1. HfO2 (Pca2_1, No. 29), Sc substituting for Hf complexed with Ti substituting for Hf (Sc(Hf)–Ti(Hf)), charge 0, spin 1/2, about C1 symmetry, nucleus: Ti with 7 O at 1.98 to 2.28 Å, part of the defect, 2.03 Å from the atom with the most spin: r2SCAN on HSE06 geometries (remark: transition-metal guests' couplings missed their lab check; a lower, rearranged state exists; much of the isotropic part may be the PAW potential's error; the electron may be partly the host's own; the orbital term is left out, and may be large; in a test radical the isotropic part was over 25% off the all-electron value) isotropic ⁴⁷Ti hyperfine coupling a 5.98 MHz
2. rutile O2Ti (P4_2/mnm, No. 136), Ag substituting for Ti (Ag(Ti)), charge -2, spin 1/2, about C2h symmetry, nucleus: Ti with 6 O at 1.85 to 2.00 Å, 3.58 Å from the atom with the most spin, mean of 4 alike: DD-PBE0 on HSE06 geometries (remark: hardly checked against measurements for such a metal) isotropic ⁴⁷Ti hyperfine coupling a 0.34 MHz, axial ⁴⁷Ti hyperfine coupling b (A∥ = a + 2b) -0.23 MHz